Within r2SCAN+rVV10, trigonal CeI2SbY (space group P3m1) is found to have a ΔEf of -1.51 eV per atom.